DFT results

LAK on r2SCAN geometries predicts that an H atom (neighbours In at 1.89 Å (which has 4 O), In at 1.91 Å (5 O); nearest O at 2.33 and 2.35 Å) at an O vacancy with one H 3.6 Å away (charge 0; as H on metal; the missing O was bonded to 3 In and 1 Ga; the metals nearest to the vacant site are Zn at 1.7 Å, Ga at 1.8 Å, In at 2.5 Å, Zn at 2.9 Å and Zn at 3.5 Å) in amorphous indium gallium zinc oxide with an atomic ratio of In:Ga:Zn = 3:1:2 (remark: a learned potential made the glass; this form is never the stable one in HSE06) has a s-orbital spin population in the atom's PAW sphere of 0.006 electrons.
HSE06 on r2SCAN geometries predicts that a Zn atom (neighbours O at 1.92, 1.95, 1.99 and 2.12 Å; nearest metal Ga at 2.87 Å; 2.28 Å from the defect) at an O vacancy with one H 2.2 Å away (charge 0; as H on metal; the missing O was bonded to 4 Zn; the metals nearest to the vacant site are Zn at 1.5 Å, Zn at 2.3 Å, Zn at 2.9 Å, Zn at 3.1 Å and Zn at 3.2 Å) in amorphous In-Ga-Zn oxide (In:Ga:Zn = 1:1:4) (remark: a learned potential made the glass; it may ionize in a larger cell; this form is never the stable one in HSE06) has a s-orbital spin population in the atom's PAW sphere of 0.004 electrons, a p contribution to the atom's net spin in its projector augmented-wave (PAW) sphere of 0.005 electrons and a spin-up minus spin-down d occupation in the atom's PAW sphere of 0.006 electrons.
DFT (r2SCAN) predicts that an In atom (neighbours O at 2.05, 2.08, 2.09, 2.26 and 2.45 Å; nearest metal Zn at 2.92 Å; 6.3 Å from the defect) at an O vacancy holding one H (charge 0; as H on metal; the missing O was bonded to 2 In and 1 Ga; nearest metals Ga at 1.7 Å, In at 2.0 Å, In at 2.4 Å, Ga at 3.3 Å and Zn at 3.4 Å) in amorphous InGaZnO4 generated with a cooling rate of 3 K/ps (remark: a learned potential made the glass; it may ionize in a larger cell; this form is never the stable one in HSE06) has a s-orbital spin population in the atom's PAW sphere of 0.009 electrons, a p contribution to the atom's net spin in its projector augmented-wave (PAW) sphere of 0.004 electrons and a spin-up minus spin-down d occupation in the atom's PAW sphere of 0.001 electrons.
LAK on r2SCAN geometries predicts that an O atom (neighbours Ga at 1.85 Å (which has 4 O), Ga at 1.87 Å (4 O), In at 2.37 Å (5 O); 2.79 Å from the defect) at an O vacancy (charge +1; the missing O was bonded to 1 In and 2 Ga; nearest metals Ga at 1.6 Å, In at 1.8 Å, Ga at 2.6 Å, Ga at 3.3 Å and In at 3.4 Å) in amorphous In-Ga oxide (In:Ga = 1:2) (remark: a learned potential made the glass; this form is never the stable one in HSE06) has a s-orbital spin population in the atom's PAW sphere of 0.008 electrons and a p contribution to the atom's net spin in its projector augmented-wave (PAW) sphere of 0.051 electrons.
HSE06 on r2SCAN geometries predicts that an In atom (neighbours O at 2.02, 2.05, 2.10, 2.13 and 2.59 Å; nearest metal Ga at 3.15 Å; 7.07 Å from the defect) at an O vacancy holding one H (charge 0; as H on metal; the missing O was bonded to 1 In, 1 Ga and 1 Zn; nearest metals Zn at 2.3 Å, Ga at 2.4 Å, In at 2.6 Å, Ga at 2.9 Å and Zn at 3.1 Å) in amorphous indium gallium zinc oxide with an atomic ratio of In:Ga:Zn = 1:4:1 (remark: a learned potential made the glass; this form is never the stable one in HSE06) has a s-orbital spin population in the atom's PAW sphere of 0.002 electrons, a p contribution to the atom's net spin in its projector augmented-wave (PAW) sphere of 0.001 electrons and a spin-up minus spin-down d occupation in the atom's PAW sphere of 0.000 electrons.
LAK on r2SCAN geometries predicts that a Ga atom (neighbours O at 1.83, 1.85, 1.90, 1.99 and 2.08 Å; nearest metal Ga at 2.69 Å; 4.86 Å from the defect) at an O vacancy holding one H (charge 0; as H on metal; the missing O was bonded to 3 Ga; nearest metals Ga at 1.9 Å, Ga at 2.1 Å, Ga at 2.1 Å, Ga at 3.1 Å and Ga at 3.6 Å) in amorphous-phase Ga2O3 (remark: a learned potential made the glass; this form is never the stable one in HSE06) has a s-orbital spin population in the atom's PAW sphere of 0.006 electrons, a p contribution to the atom's net spin in its projector augmented-wave (PAW) sphere of 0.005 electrons and a spin-up minus spin-down d occupation in the atom's PAW sphere of 0.001 electrons.
LAK on r2SCAN geometries predicts that a Ga atom (neighbours O at 1.82, 1.82, 1.84 and 1.97 Å; nearest metal Zn at 3.06 Å; 5.07 Å from the defect) at an O vacancy holding one H (charge 0; as H on metal; the missing O was bonded to 2 Ga and 1 Zn; nearest metals Ga at 1.8 Å, Zn at 2.0 Å, Ga at 2.4 Å, Ga at 2.6 Å and Zn at 3.2 Å) in a-Ga-Zn-O (cation ratio Ga:Zn = 2:1) (remark: a learned potential made the glass; it may ionize in a larger cell; this form is never the stable one in HSE06) has a s-orbital spin population in the atom's PAW sphere of 0.006 electrons, a p contribution to the atom's net spin in its projector augmented-wave (PAW) sphere of 0.003 electrons and a spin-up minus spin-down d occupation in the atom's PAW sphere of 0.001 electrons.
LAK on r2SCAN geometries gives a Zn atom (neighbours O at 1.94, 1.96, 2.05 and 2.14 Å; nearest metal Ga at 2.89 Å; 5.11 Å from the defect) at an O vacancy with one H 2.9 Å away (charge 0; as H on metal; the missing O was bonded to 1 Ga and 3 Zn; the metals nearest to the vacant site are Zn at 1.7 Å, Zn at 1.9 Å, Ga at 3.4 Å, Zn at 3.4 Å and Ga at 3.6 Å) in a-Ga-Zn-O (cation ratio Ga:Zn = 1:2) (remark: a learned potential made the glass; this form is never the stable one in HSE06) a s-orbital spin population in the atom's PAW sphere of 0.002 electrons, a p contribution to the atom's net spin in its projector augmented-wave (PAW) sphere of 0.001 electrons and a spin-up minus spin-down d occupation in the atom's PAW sphere of 0.000 electrons.
HSE06 on r2SCAN geometries gives an In atom (neighbours O at 2.04, 2.08, 2.12, 2.25 and 2.25 Å; nearest metal Zn at 3.03 Å; 4.82 Å from the defect) at an O vacancy holding one H (charge 0; as H on metal; the missing O was bonded to 2 In and 2 Zn; nearest metals In at 1.6 Å, In at 2.1 Å, Zn at 2.3 Å, Zn at 3.1 Å and Zn at 3.5 Å) in amorphous indium gallium zinc oxide with an atomic ratio of In:Ga:Zn = 5:1:6 (remark: a learned potential made the glass; it may ionize in a larger cell; this form is never the stable one in HSE06) a s-orbital spin population in the atom's PAW sphere of 0.003 electrons, a p contribution to the atom's net spin in its projector augmented-wave (PAW) sphere of 0.002 electrons and a spin-up minus spin-down d occupation in the atom's PAW sphere of 0.000 electrons.
HSE06 on r2SCAN geometries gives an In atom (neighbours O at 2.08, 2.15, 2.22, 2.24 and 2.62 Å; nearest metal In at 3.13 Å; 3.65 Å from the defect) with the most spin in its sphere at an O vacancy (charge +1; the missing O was bonded to 3 In; nearest metals In at 2.2 Å, In at 2.3 Å, In at 2.8 Å, Zn at 3.6 Å and In at 3.7 Å) in amorphous indium gallium zinc oxide with an atomic ratio of In:Ga:Zn = 10:1:1 (remark: a learned potential made the glass; it may ionize in a larger cell; this form is never the stable one in HSE06) a s-orbital spin population in the atom's PAW sphere of 0.110 electrons, a p contribution to the atom's net spin in its projector augmented-wave (PAW) sphere of 0.052 electrons and a spin-up minus spin-down d occupation in the atom's PAW sphere of 0.005 electrons.
LAK on r2SCAN geometries gives an In atom (neighbours O at 2.07, 2.12, 2.15, 2.24 and 2.36 Å; nearest metal Ga at 2.97 Å; 2.45 Å from the defect) at an O vacancy holding one H (charge 0; as H on metal; the missing O was bonded to 2 In and 2 Ga; nearest metals In at 1.8 Å, Ga at 2.1 Å, In at 2.5 Å, Ga at 2.9 Å and In at 3.0 Å) in a-In-Ga-O (cation ratio In:Ga = 2:1) (remark: a learned potential made the glass; it may ionize in a larger cell; this form is never the stable one in HSE06) a s-orbital spin population in the atom's PAW sphere of 0.036 electrons, a p contribution to the atom's net spin in its projector augmented-wave (PAW) sphere of 0.049 electrons and a spin-up minus spin-down d occupation in the atom's PAW sphere of 0.013 electrons.
DFT (r2SCAN) predicts that an O atom (neighbours Ga at 1.92 Å (which has 4 O), Ga at 1.94 Å (4 O), In at 2.34 Å (5 O), In at 2.38 Å (6 O); 3.14 Å from the defect) at an O vacancy with two H 2.4 and 2.7 Å away (charge +1; as H2; the missing O was bonded to 1 In, 1 Ga and 1 Zn; the metals nearest to the vacant site are Ga at 2.0 Å, Zn at 2.0 Å, In at 2.9 Å, Ga at 3.1 Å and Ga at 3.2 Å) in amorphous indium gallium zinc oxide with an atomic ratio of In:Ga:Zn = 1:2:1 (remark: a learned potential made the glass; this form is never the stable one in HSE06) has a s-orbital spin population in the atom's PAW sphere of 0.003 electrons and a p contribution to the atom's net spin in its projector augmented-wave (PAW) sphere of 0.045 electrons.
HSE06 on r2SCAN geometries predicts that an In atom (neighbours O at 2.14, 2.16, 2.19, 2.24 and 2.46 Å; H at 1.87 Å; nearest metal Zn at 2.97 Å; 1.87 Å from the defect) at an O vacancy holding one H (charge 0; as H on metal; the missing O was bonded to 3 In and 1 Zn; nearest metals Zn at 1.9 Å, In at 2.0 Å, In at 2.3 Å, In at 2.6 Å and Zn at 3.7 Å) in amorphous indium gallium zinc oxide with an atomic ratio of In:Ga:Zn = 1:1:2 (remark: a learned potential made the glass; it may ionize in a larger cell; this form is never the stable one in HSE06) has a s-orbital spin population in the atom's PAW sphere of 0.044 electrons, a p contribution to the atom's net spin in its projector augmented-wave (PAW) sphere of 0.029 electrons and a spin-up minus spin-down d occupation in the atom's PAW sphere of 0.006 electrons.
HSE06 on r2SCAN geometries predicts that an O atom (neighbours Ga at 1.79 Å (which has 3 O), Ga at 2.02 Å (5 O), Ga at 2.16 Å (5 O); 3.0 Å from the defect) at an O vacancy (charge +1; the missing O was bonded to 3 Ga; nearest metals Ga at 1.5 Å, Ga at 1.7 Å, Ga at 3.0 Å, Ga at 3.2 Å and Ga at 3.6 Å) in a-Ga-Zn-O (cation ratio Ga:Zn = 5:1) (remark: a learned potential made the glass; this form is never the stable one in HSE06) has a s-orbital spin population in the atom's PAW sphere of 0.003 electrons and a p contribution to the atom's net spin in its projector augmented-wave (PAW) sphere of 0.068 electrons.
LAK on r2SCAN geometries gives a Ga atom (neighbours O at 1.81, 1.88 and 2.00 Å; nearest metal Ga at 2.81 Å; 3.19 Å from the defect) with the most spin in its sphere at an O vacancy holding one H (charge 0; as H on metal; the missing O was bonded to 3 Ga; nearest metals Ga at 2.1 Å, Ga at 2.3 Å, Ga at 2.5 Å, Ga at 3.2 Å and In at 3.4 Å) in a-In-Ga-O (cation ratio In:Ga = 1:5) (remark: a learned potential made the glass; this form is never the stable one in HSE06) a s-orbital spin population in the atom's PAW sphere of 0.140 electrons, a p contribution to the atom's net spin in its projector augmented-wave (PAW) sphere of 0.113 electrons and a spin-up minus spin-down d occupation in the atom's PAW sphere of 0.003 electrons.
LAK on r2SCAN geometries predicts that an In atom (neighbours O at 2.07, 2.10, 2.17, 2.22 and 2.24 Å; nearest metal In at 3.26 Å; 4.4 Å from the defect) at an O vacancy holding one H (charge 0; as H on metal; the missing O was bonded to 3 In; nearest metals In at 2.0 Å, In at 2.0 Å, In at 2.3 Å, Zn at 2.8 Å and Zn at 3.0 Å) in amorphous indium gallium zinc oxide with an atomic ratio of In:Ga:Zn = 4:2:3 (remark: a learned potential made the glass; it may ionize in a larger cell; this form is never the stable one in HSE06) has a s-orbital spin population in the atom's PAW sphere of 0.005 electrons, a p contribution to the atom's net spin in its projector augmented-wave (PAW) sphere of 0.000 electrons and a spin-up minus spin-down d occupation in the atom's PAW sphere of 0.000 electrons.
DFT (r2SCAN) gives an In atom (neighbours O at 2.12, 2.13, 2.17, 2.17, 2.19 and 2.61 Å; nearest metal Ga at 3.04 Å; 4.5 Å from the defect) at an O vacancy with one H 2.0 Å away (charge 0; as H on metal; the missing O was bonded to 1 In, 1 Ga and 1 Zn; the metals nearest to the vacant site are Ga at 1.7 Å, In at 2.3 Å, Zn at 2.6 Å, Zn at 2.9 Å and Ga at 3.4 Å) in amorphous indium gallium zinc oxide with an atomic ratio of In:Ga:Zn = 2:1:1 (remark: a learned potential made the glass; this form is never the stable one in HSE06) a s-orbital spin population in the atom's PAW sphere of 0.001 electrons, a p contribution to the atom's net spin in its projector augmented-wave (PAW) sphere of 0.000 electrons and a spin-up minus spin-down d occupation in the atom's PAW sphere of 0.000 electrons.
LAK on r2SCAN geometries gives an H atom (neighbours In at 1.91 Å (which has 3 O), Zn at 1.99 Å (4 O), Zn at 2.07 Å (4 O); nearest O at 2.47 and 2.48 Å) at an O vacancy with one H 3.6 Å away (charge 0; as H on metal; the missing O was bonded to 3 In; the metals nearest to the vacant site are In at 2.0 Å, In at 2.0 Å, In at 2.7 Å, In at 3.4 Å and In at 3.5 Å) in a-In-Zn-O (cation ratio In:Zn = 2:1) (remark: a learned potential made the glass; it may ionize in a larger cell; this form is never the stable one in HSE06) a s-orbital spin population in the atom's PAW sphere of 0.011 electrons.
DFT (r2SCAN) predicts that an H atom (neighbours Ga at 1.59 Å (which has 3 O), Zn at 1.72 Å (4 O); nearest O at 2.29 and 2.48 Å) at an O vacancy with one H 4.0 Å away (charge 0; as H on metal; the missing O was bonded to 1 Ga and 3 Zn; the metals nearest to the vacant site are Zn at 1.6 Å, Zn at 1.7 Å, Zn at 1.8 Å, Zn at 3.5 Å and Zn at 3.5 Å) in amorphous indium gallium zinc oxide with an atomic ratio of In:Ga:Zn = 1:3:6 (remark: a learned potential made the glass; this form is never the stable one in HSE06) has a s-orbital spin population in the atom's PAW sphere of 0.004 electrons.
HSE06 on r2SCAN geometries predicts that an O atom (neighbours Zn at 2.00 Å (which has 4 O), In at 2.05 Å (3 O), In at 2.18 Å (6 O), In at 2.26 Å (6 O); 3.74 Å from the defect) at an O vacancy holding one H (charge 0; as H on metal; the missing O was bonded to 2 In and 1 Zn; nearest metals Zn at 1.9 Å, In at 2.1 Å, In at 2.9 Å, In at 3.2 Å and In at 3.4 Å) in a-In-Zn-O (cation ratio In:Zn = 1:1) (remark: a learned potential made the glass; it may ionize in a larger cell; this form is never the stable one in HSE06) has a s-orbital spin population in the atom's PAW sphere of 0.005 electrons and a p contribution to the atom's net spin in its projector augmented-wave (PAW) sphere of 0.042 electrons.
HSE06 on r2SCAN geometries gives a Zn atom (neighbours O at 1.94, 1.94, 1.96 and 2.06 Å; nearest metal Ga at 2.91 Å; 4.58 Å from the defect) at an O vacancy holding one H (charge 0; as H on metal; the missing O was bonded to 1 Ga and 3 Zn; nearest metals Zn at 1.9 Å, Zn at 2.1 Å, Ga at 2.1 Å, Zn at 3.0 Å and Ga at 3.3 Å) in a-Ga-Zn-O (cation ratio Ga:Zn = 1:1) (remark: a learned potential made the glass; the structure isn't a minimum in HSE06; it may ionize in a larger cell; this form is never the stable one in HSE06) a s-orbital spin population in the atom's PAW sphere of 0.008 electrons, a p contribution to the atom's net spin in its projector augmented-wave (PAW) sphere of 0.001 electrons and a spin-up minus spin-down d occupation in the atom's PAW sphere of 0.001 electrons.
LAK on r2SCAN geometries predicts that an O atom (neighbours Ga at 1.82 Å (which has 4 O), In at 2.10 Å (6 O), In at 2.17 Å (3 O); 2.78 Å from the defect) at an O vacancy with one H 3.0 Å away (charge 0; as H on metal; the missing O was bonded to 2 Ga and 1 Zn; the metals nearest to the vacant site are Zn at 2.1 Å, In at 2.1 Å, In at 2.5 Å, Ga at 3.2 Å and Ga at 3.6 Å) in amorphous indium gallium zinc oxide with an atomic ratio of In:Ga:Zn = 2:3:1 (remark: a learned potential made the glass; this form is never the stable one in HSE06) has a s-orbital spin population in the atom's PAW sphere of 0.007 electrons and a p contribution to the atom's net spin in its projector augmented-wave (PAW) sphere of 0.054 electrons.
LAK on r2SCAN geometries predicts that an In atom (neighbours O at 2.07, 2.08, 2.12, 2.24 and 2.34 Å; nearest metal Zn at 3.00 Å; 2.47 Å from the defect) at an O vacancy with one H 3.5 Å away (charge 0; as H on metal; the missing O was bonded to 2 In, 1 Ga and 1 Zn; the metals nearest to the vacant site are Zn at 1.9 Å, In at 1.9 Å, Zn at 2.7 Å, In at 2.7 Å and In at 3.5 Å) in amorphous In-Ga-Zn oxide (In:Ga:Zn = 4:1:1) (remark: a learned potential made the glass; it may ionize in a larger cell; this form is never the stable one in HSE06) has a s-orbital spin population in the atom's PAW sphere of 0.002 electrons, a p contribution to the atom's net spin in its projector augmented-wave (PAW) sphere of 0.002 electrons and a spin-up minus spin-down d occupation in the atom's PAW sphere of 0.001 electrons.
DFT (r2SCAN) predicts that a Zn atom (neighbours O at 1.89, 1.96 and 2.09 Å; H at 1.69 Å; nearest metal Zn at 2.71 Å; 1.69 Å from the defect) at an O vacancy holding one H (charge 0; as H on metal; the missing O was bonded to 1 Ga and 2 Zn; nearest metals Ga at 1.8 Å, Zn at 1.9 Å, Zn at 1.9 Å, Zn at 3.2 Å and Zn at 3.3 Å) in a-Ga-Zn-O (cation ratio Ga:Zn = 1:5) (remark: a learned potential made the glass; it may ionize in a larger cell; this form is never the stable one in HSE06) has a s-orbital spin population in the atom's PAW sphere of 0.002 electrons, a p contribution to the atom's net spin in its projector augmented-wave (PAW) sphere of 0.006 electrons and a spin-up minus spin-down d occupation in the atom's PAW sphere of 0.009 electrons.
HSE06 on r2SCAN geometries gives a Zn atom (neighbours O at 1.93, 2.04, 2.04 and 2.13 Å; nearest metal In at 2.97 Å; 3.3 Å from the defect) at an O vacancy holding one H (charge 0; as H on metal; the missing O was bonded to 1 In and 2 Ga; nearest metals Ga at 1.8 Å, Ga at 2.0 Å, In at 2.4 Å, Zn at 3.3 Å and In at 3.6 Å) in amorphous indium gallium zinc oxide with an atomic ratio of In:Ga:Zn = 1:3:2 (remark: a learned potential made the glass; this form is never the stable one in HSE06) a s-orbital spin population in the atom's PAW sphere of 0.006 electrons, a p contribution to the atom's net spin in its projector augmented-wave (PAW) sphere of 0.003 electrons and a spin-up minus spin-down d occupation in the atom's PAW sphere of 0.003 electrons.
HSE06 on r2SCAN geometries gives an H atom (neighbours Zn at 1.74 Å (which has 4 O), Zn at 1.80 Å (4 O); nearest O at 2.55 and 2.60 Å) at an O vacancy with one H 2.8 Å away (charge 0; as H on metal; the missing O was bonded to 1 In, 1 Ga and 2 Zn; the metals nearest to the vacant site are Ga at 2.0 Å, In at 2.0 Å, Zn at 2.2 Å, Zn at 2.5 Å and In at 3.6 Å) in amorphous indium gallium zinc oxide with an atomic ratio of In:Ga:Zn = 3:2:1 (remark: a learned potential made the glass; it may ionize in a larger cell; this form is never the stable one in HSE06) a s-orbital spin population in the atom's PAW sphere of 0.023 electrons.
HSE06 on r2SCAN geometries predicts that an In atom (neighbours O at 2.09, 2.11, 2.21, 2.23, 2.30 and 2.42 Å; nearest metal In at 3.06 Å; 4.39 Å from the defect) at an O vacancy holding one H (charge 0; as H on metal; the missing O was bonded to 4 In; nearest metals In at 2.4 Å, In at 2.5 Å, In at 2.5 Å, In at 2.5 Å and In at 2.6 Å) in amorphous In2O3 (remark: a learned potential made the glass; it may ionize in a larger cell; this form is never the stable one in HSE06) has a s-orbital spin population in the atom's PAW sphere of 0.003 electrons, a p contribution to the atom's net spin in its projector augmented-wave (PAW) sphere of 0.002 electrons and a spin-up minus spin-down d occupation in the atom's PAW sphere of 0.001 electrons.